DFT results

According to HSE06 on r2SCAN geometries, an O atom (neighbours Ga at 1.82 Å (which has 4 O), Zn at 1.93 Å (4 O), In at 2.11 Å (4 O); 2.73 Å from the defect) at an O vacancy (charge +1; the missing O was bonded to 1 In and 3 Zn; nearest metals In at 1.8 Å, Zn at 2.2 Å, Zn at 2.4 Å, Zn at 2.5 Å and Ga at 3.5 Å) in a-InGaZnO₄ model prepared by cooling at 270 K/ps (remark: not checked against measurements; a learned potential made the glass; it may ionize in a larger cell; this form is never the stable one in HSE06) has a ¹⁷O isotropic hyperfine coupling constant of -88.0 MHz, a smallest-magnitude principal component of the oxygen-17 hyperfine interaction of -77.0 MHz, a principal ¹⁷O HFCC (middle in magnitude) of -78.0 MHz and a principal ¹⁷O hyperfine coupling constant of largest magnitude of -108 MHz.